First-principles data

| Compound | Functional | Reacting Ge-Cl bond length in reactant 1 [Å] | Mayer bond order of the first reactant's reacting germanium–chlorine bond | q(Ge) (Hirshfeld, reactant 1) [e] | d(H–O) of the reacting bond in the second reactant [Å] | Mayer's bond order for the reacting hydrogen-oxygen bond in the second-listed reactant |
|---|---|---|---|---|---|---|
| gas-phase formation of GeCl(OCH3)3 and HCl from GeCl2(OCH3)2 and CH3OH by protonolysis | ωB97X-D3(BJ) | 2.13 | 1.07 | 0.54 | 0.96 | 0.98 |